Compound & observed & Method & Remark & Result \\
\hline
orthorhombic SrBi$_2$Ta$_2$O$_9$(100) covered by cubic PaAs(100) & - & r2SCAN+rVV10 with HSE06 band edges & this method failed a lab check: a barrier's change between two metals on one substrate & barrier height Φ$_{Bn}$ 0.29 eV; barrier height Φ$_{Bp}$ 3.44 eV \\
Pm-3m TbMg(111) on P63/mmc Nb2AlC(0001) & - & r2SCAN+rVV10 & - & work of separation W$_{sep}$ 3.18 J m-2; shortest distance across the interface 2.91 Å; work function of TbMg minus that of Nb$_2$AlC -1.46 eV \\
tetragonal CuAlS$_2$(110)/cubic BeSe(110) & - & r2SCAN+rVV10 & - & ideal work of separation 1.44 J m-2; minimum film–substrate interatomic distance 2.06 Å; interface dipole 0.07 eV \\
ScAs on top of AlSb(110) & - & r2SCAN meta-GGA & - & interfacial energy γ 1.14 J m-2 \\
Au(001)/wurtzite-structured ZnO(10−10) interface & Au on ZnO: Schottky barrier for electrons 0.65 eV (single crystal, (0001) face, solvent-cleaned, air-exposed) & r2SCAN+rVV10 with HSE06 band edges & - & barrier height Φ$_{Bn}$ 0.68 eV \\
cubic PtSn$_2$(110)/cubic ZnS(110) & - & r2SCAN+rVV10 & this method failed a lab check: work of separation & work of separation W$_{sep}$ 0.50 J m-2 \\
Ni(001)/TiO$_2$(101) (anatase type) interface & Ni on TiO2: work of adhesion 1.76 J/m² (liquid metal, sessile drop) & r2SCAN+rVV10 & this method failed a lab check: a work of adhesion's change between two substrates & work of separation W$_{sep}$ 1.44 J m-2; work of adhesion (capped at twice the metal surface energy) 1.44 J m-2; contact angle θ 120 deg \\
Hf$_5$Sn$_3$ on top of InGaP$_2$(001) & - & r2SCAN with HSE06 band edges & this method failed its lab check & barrier height Φ$_{Bn}$ 0.64 eV; barrier height Φ$_{Bp}$ 1.09 eV \\
Sn(100) on NaF(110) (rock salt structure) & - & r2SCAN+rVV10 with HSE06 band edges & - & barrier height Φ$_{Bn}$ 3.62 eV \\
hexagonal Zr$_3$Al$_3$C$_5$(0001)/monoclinic Y$_2$SiO$_5$(20-1) & - & r2SCAN+rVV10 & - & shortest distance across the interface 1.77 Å; interface dipole 0.26 eV \\
amorphous Al$_{0.6}$P$_{0.4}$O$_{1.38}$N$_{0.35}$/GaN gate stack & - & r2SCAN with hybrid band edges & a learned potential made the glass & valence band offset ΔE$_v$ (positive if lower in Al$_{0.6}$P$_{0.4}$O$_{1.38}$N$_{0.35}$) 0.806 eV \\
C2/c Y2SiO5(11-1) on P21 Te2O5(100) & - & r2SCAN+rVV10 with HSE06 band edges & - & valence band offset ΔE$_v$ (positive if lower in Te$_2$O$_5$) 0.87 eV; conduction band offset ΔE$_c$ (positive if lower in Te$_2$O$_5$) 4.09 eV \\